{"formula": "HgCdTe (62.5% Hg)/MgTe interface, coherently strained to (110)-oriented CdTe", "xc": "HSE06+SOC", "electron barrier from the first layer into the second [eV]": 1.710, "hole barrier from the first layer into the second [eV]": 0.971, "theoretical first layer's gap [eV]": 0.210, "theoretical second layer's gap [eV]": 2.891}
{"formula": "K0.5Na0.5NbO3/Sr0.5Ca0.5HfO3 on Y0.5Bi0.5Sc0.5Lu0.5O3(001)", "xc": "a dielectric-dependent hybrid+SOC", "remark": "this method failed a lab check: barrier for electrons", "electron barrier from the first layer into the second [eV]": 2.991}